Calculated properties

4H-SiC, scandium-boron pair (ScSi–BSi), lowest formation energy configuration for each q; r²SCAN (remark: not checked against measurements); Ω_rel at q = 0: 0.0 Å3; dE_f/dε for biaxial strain in the (001) plane, tension positive, q = 0: 15 meV/%; minimum ∂E_form/∂ε over orientations, uniaxial tension along [100] with lateral relaxation, charge state 0: -100 meV/%; strain derivative of the defect formation energy for uniaxial stress along [100] (tensile strain positive), charge state 0, maximum over defect orientations: 126 meV/%
W2N (I41/amd), diffusion of interstitial iron; PBEsol on r²SCAN geometries (remark: not checked against measurements; the host's order may not be its lowest; a lower, disordered structure isn't counted); migration energy for three-dimensional diffusion: 1.66 eV; formation energy of the highest transition state for Fe migration, referenced to bulk Fe: 5.35 eV
Hf–O bond cleavage in HfF3-OHf(OH)3 (a cluster model of HfO2) by HCl in aqueous solution, extra explicit H2O: 3, etchant: 1 mol/L, preassociated, pathway: metal binds incoming ligand first; r²SCAN-D4/SMD//B3LYP-D4 (remark: this method missed its lab check; the metal has fewer neighbors than in many solids, so may react far more easily than its film; the metal may hold too few waters; ωB97M-V's barriers on metals are below measured ones; forms with a further bridge, which can be much lower, were left out); activation free energy at 25 °C (largest rise from the reactants or any earlier minimum): 60.1 kJ/mol; log10 of the reaction rate per bond in 1/s from the Eyring equation at 25 °C with the preassociated etchant complex at 1 M: 2.3
single Sn_Si substitutional defect in the first atomic layer of C54-TiSi2(131) with mixed Si/Ti termination, unit cell with a < b < c; BEEF-vdW on rescaled rev-vdW-DF2 geometries (remark: the same calculation in rev-vdW-DF2 missed its lab check on pure metals); ΔE_sub for host + α-Sn(s) → Sn-substituted host + Si(s): -0.06 eV; energy change on moving the impurity to this site from an equivalent site 4.6 Å below the surface: -1.58 eV
the reaction CCCH2CH2CH(O)CO* → CCCH2CH2CH(C)O* + O* on Ir(100); rev-vdW-DF2 (remark: not checked against measurements); surface reaction energy ΔE, each adsorbate in its own cell: 0.10 eV
(0001) surface of β-Si3N4 bearing 6.0 NH2 and 6.0 NH per square nanometer, band of the Ru-C stretch of CH bonded to two C and Ru (2 modes per cell) at the reacting site after the step N-H* + RuCp2 → N-Ru(C5H5)* + CpH, 1.5 nm² per periodic cell; HSE06-D3(BJ) (remark: such values missed their lab check in r2SCAN+rVV10; the product may have lower forms; less sure, as it couples to atoms that were held); intensity-weighted harmonic frequency ΣI_iω_i/ΣI_i: 456 cm⁻¹
amorphous indium gallium zinc oxide with an atomic ratio of In:Ga:Zn = 2:1:2, Ga atom (bonded to 5 O; 3.79 Å from the defect) at an O vacancy with one H 2.3 Å away (charge -1; as H on metal; the missing O was bonded to 2 In and 1 Zn; the metals nearest to the vacant site are In at 1.6 Å, In at 1.8 Å, Zn at 2.3 Å, Zn at 2.8 Å and Zn at 3.3 Å); r²SCAN (remark: such values missed their lab check; a learned potential made the glass; metals trap two of the electrons, and in HSE06 such forms are almost never as stable as charge +1); nuclear quadrupole coupling constant C_Q of ⁷¹Ga: -18.6 MHz; EFG asymmetry parameter η: 0.83
the reaction Al(CH3)3* → Al(CH3)2* + CH3* on Al/Co-terminated CoAl(110) precovered with 6.6 Cl per nm², 0.91 nm² cell; harmonic transition-state theory on r²SCAN+rVV10//rev-vdW-DF2 (remark: the same calculation in rev-vdW-DF2 missed its lab check on clean surfaces' barriers; the saddle has no imaginary mode on a rigid slab; the energy of spin polarization is rev-vdW-DF2's; the layer rearranges into a higher form than its reference, and a lower one may exist; any barrier to entering the layer is left out; the slab's lower magnetic state isn't used; DFT didn't follow the whole path); log10 γ (reaction probability per gas-phase collision with the surface, no blocking by the layer, 300 °C): -3.1